DFT results

AM05 run on B1 zirconium mononitride finished: c44 = 119.7 GPa, Poisson's ratio from the Hill-averaged bulk and shear moduli = 0.256, longitudinal wave velocity of the polycrystalline aggregate = 8.037 km s⁻¹, vt (polycrystal) = 4.605 km s⁻¹, elastic-constant Debye temperature TD = 669.6 K [experiment: C44 138 GPa (rock salt), Poisson's ratio 0.25, Debye temperature 515 K (B1, calorimetric, computed per mole of metal atoms, not per mole of all atoms, low-temperature specific heat)]
DFT (LDA) run on PbGeS2 (Pmc21) finished: computed E_gap = 0.97 eV
DFT (PBE) run on Ga7Sb6As (R3m) finished: computed E_gap = 0.00 eV
DFT (PBEsol) run on InGaAlP3 (Cm) finished: formation enthalpy = -0.38 eV per atom
DFT (r2SCAN) run on CuZn (R-3m), under biaxial strain of +2.25% in the (0001) plane finished: density of states N(E) averaged over approximately EF ± 0.2 eV = 0.267 states/eV per atom
MACE-MPA-0 (machine-learned potential) run on LiCaZn2 (F-43m) (remark: without LO-TO splitting) finished: highest Γ-point phonon frequency = 294 1/cm
HSE06@PBE run on ordered Hf0.5Zr0.5O2 (P-4m2), [001]–[110] shear strain: +4.5% finished: computed lowest direct band-gap energy E_dir = 6.431 eV
DFT (PBEsol) run on CdMnS2 (R3m) (remark: not the ground state) finished: formation enthalpy = -0.56 eV per atom
DFT (LDA) run on Mn3CoNi4 (Cmmm) (remark: doubtful: it includes the strain energy of another functional's geometry) finished: formation enthalpy = 0.22 eV per atom
DFT (PBEsol) run on NbVO5 (Cm) finished: a-axis lattice constant = 12.30 Å, b lattice parameter = 3.701 Å, cell parameter along the c axis = 3.980 Å, D_calc = 4.104 g cm⁻³, mean NN distance = 1.770 Å, interaxial angle β in the conventional cell = 90.82 degrees
GFN1-xTB (tight binding) run on ordered PtS0.5Se1.5 (P2/m) (remark: doubtful: this method may have relaxed the cell to another structure than the given one) finished: density of states N(E) averaged over approximately EF ± 0.4 eV = 0.237 states/eV per atom, total energy with respect to the P21/m-ordered phase = 64.59 meV atom⁻¹
Stillinger-Weber (force field) run on ordered HgSe0.75S0.25 (P-43m) finished: lowest zone-center optical phonon frequency (negative if imaginary) = 64.20 1/cm
WC run on ordered Sc0.5In0.25Al0.25N (P2/m), under biaxial strain of -3% in the (010) plane (remark: doubtful) finished: directional harmonic mean hole mass ⟨1/mh*⟩⁻¹ = 0.664 m₀
DFT (PBEsol) run on Si6CGe5 (P3m1) finished: a-axis lattice constant = 3.805 Å, cell parameter along the c axis = 18.72 Å, D_calc = 3.845 g cm⁻³, mean NN distance = 2.275 Å, shortest Si nearest-neighbour distance = 1.899 Å, largest Si–ligand distance in the first coordination shell = 2.398 Å
WC run on YSc2InN4 (I-4m2), +2% biaxial strain in the (001) plane finished: computed E_gap = 0.70 eV
DFT (PBE) run on Sc2TaSbN4 (P-6m2) finished: average volume per atom = 12.0 Å³/atom
DFT (PBE) run on Dy8CoGa2Al (Cmc21) finished: average volume per atom = 25.3 Å³/atom
DFT (PBE) run on ordered Ba0.5Sr0.5ZrO3 (I-42m) finished: computed lowest direct band-gap energy E_dir = 3.515 eV
DFT (LDA) run on Ni3Zn3GaSb (Amm2) finished: average volume per atom = 13.2 Å³/atom
DFT (PBEsol) run on fluorite-type cobalt disilicide (Fm-3m) finished: c44 = 92.11 GPa [experiment: C44 84 GPa (single crystal, 298 K, ultrasonic)]
PW91 run on Na2Sr2CS (P-6) (remark: doubtful: the gap is so narrow that the bands may be crossed or inverted) finished: computed lowest direct band-gap energy E_dir = 0.033 eV
DFT (PBEsol) run on CaCo2ZrO6 (R32), at a pressure of 4.5 GPa finished: a-axis lattice constant = 5.247 Å, cell parameter along the c axis = 11.85 Å, D_calc = 6.084 g cm⁻³, mean NN distance = 1.924 Å, shortest Co nearest-neighbour distance = 1.867 Å, largest Co–ligand distance in the first coordination shell = 1.893 Å
PBE+D3(BJ) run on ordered In0.125Ga0.625Al0.25Se (P3m1), under biaxial strain of +1.5% in the (0001) plane finished: directional harmonic mean hole mass ⟨1/mh*⟩⁻¹ = 0.220 m₀, energy relative to the unstrained structure = 3.514 meV atom⁻¹, average in-plane stress (tensile positive) = 1.499 GPa
DFT (PBEsol) run on Li4AgF5 (C2/m), (001) plane strained biaxially by +1.5%, remaining dimensions unchanged finished: energy relative to the unstrained structure = 1.134 meV atom⁻¹, average in-plane stress (tensile positive) = 2.121 GPa
B3LYP run on K2PbSnBr6 (P4/mmm), at 2 GPa finished: computed E_gap = 1.41 eV
DFT (LDA) run on MgMn2S4 (Fd-3m), -1.5% uniaxial strain along [110] finished: computed E_gap = 0.00 eV
DFT (PBEsol) run on RuCoSnAl (P4mm), under biaxial strain of +2% in the (001) plane finished: average volume per atom = 14.3 Å³/atom
DFT (PBEsol) run on ordered AlP0.5As0.25Sb0.25 (Pmm2) finished: largest Al–ligand distance in the first coordination shell = 2.619 Å
PET-MAD-S 1.6 (machine-learned potential) run on LaAu3SiAl (P2/m), -4.5% uniaxial strain along [100], other dimensions held finished: energy relative to the unstrained structure = 21.14 meV atom⁻¹, uniaxial stress (tension positive) = -8.253 GPa
PET-OMat-S (machine-learned potential) run on ordered Mg0.5Cd0.5Se0.75Te0.25 (Cm) finished: formation enthalpy = -0.86 eV per atom
DFT (PBEsol) run on ordered Mg0.2Zn0.8O (P63mc) finished: directional harmonic mean hole mass ⟨1/mh*⟩⁻¹ = 0.834 m₀, total energy minus that of the P3m1 configuration in which 20% of pairs are unlike = 0.163 meV atom⁻¹
DFT (LDA) run on ZnSnO2 (P4mm) (remark: doubtful: it includes the strain energy of another functional's geometry) finished: formation enthalpy = -1.33 eV per atom